DFT results

We ran PBE+D3(BJ) on SiSe$_2$ (Ibam, #72) and found that its harmonic average of the effective mass of holes over crystal directions is 1.181 m0. When ordered Cd$_{0.5}$Mg$_{0.25}$Zn$_{0.25}$O (P$\bar{4}$m2, #115) (1 + 1 superlattice) is calculated with mBJ, the harmonic average of the effective mass of holes over crystal directions is 1.118 m0. When ordered Al$_{0.25}$In$_{0.25}$Ga$_{0.5}$As (P$\bar{4}$m2, #115) (2 + 2 superlattice) is calculated with DFT (PBEsol), the harmonic average of the effective mass of holes over crystal directions is 0.075 m0. When ScTaO$_4$ (Cmmm, #65) is calculated with DFT (PBE), the harmonic average of the effective mass of holes over crystal directions is 2.227 m0.